CsSbCl6 (R-3, No. 148); DFT (LDA); lowest ω_opt(Γ) (< 0 if imaginary) 55.22 cm-1
RhCu4Al3 (P3m1, No. 156); DFT (r2SCAN); cell volume per atom 13 A^3/atom
CdGe2Br6 (C2/m, No. 12); SCAN+rVV10; hole effective mass (harmonic mean over directions) 1.463 m0
TiRh7 (Fm-3m), +1% biaxial strain in the (001) plane; DFT (LDA); average DOS within approximately ±0.2 eV of the Fermi level 0.844 states/eV per atom; energy relative to the unstrained structure 3.758 meV/atom; average in-plane stress (σxx + σyy)/2 (tensile > 0) 4.539 GPa
TiMo2Si2C5 (P3m1, No. 156); DFT (r2SCAN); density ρ 5.005 g/cm3; mean nearest-neighbor separation 1.946 angstrom; length of lattice vector a 3.168 angstrom; unit-cell parameter c 13.59 angstrom; mean distance d_avg of the 4 nearest atoms from the Mo site 2.023 angstrom
Ga5N2AsSb2 (Cm, No. 8); DFT (PBEsol) (remark: without LO-TO splitting); highest Γ-point phonon frequency 578 cm-1
ScPdAu4 (C2/m); DFT (r2SCAN); cell volume per atom 17 A^3/atom
CsCdCuSe2 (Cmme, No. 67), with the lattice vectors of CsMgCuSe2; hybrid DFT (HSE06); computed VBM–CBM gap 2.8 eV
TiRuFeGe (F-43m), +3% uniaxial strain along [001], other dimensions held; hybrid DFT (HSE06) (remark: without LO-TO splitting); highest Γ-point phonon frequency 279 cm-1
LaBiAl2O6 (Imm2, No. 44); DFT (LDA) (remark: doubtful: this method may have relaxed the cell to another structure than the given one); hole effective mass (harmonic mean over directions) 1.559 m0
NbMo2Si6 (C222), +1% biaxial strain in the (001) plane; DFT (r2SCAN); longest center-to-vertex distance in the Nb coordination polyhedron 2.748 angstrom; perpendicular strain ε⊥ along the (001) normal -0.442 %
CdIn2SiO6 (R3, No. 146), under biaxial strain of +1.5% in the (0001) plane; DFT (r2SCAN); perpendicular strain ε⊥ along the (0001) normal -1.243 %